DFT results

Crystal & Space group & Case & Functional & Calculated band gap [eV] \\
\hline
intermetallic Ta4WRu (110) surface & P4/mmm, #123 & 4.5-Å-thick slab & optB88-vdW & 0.00 \\
IrRh3 & - & (111) film, about 11 Å thick & HSE06 & 0.00 \\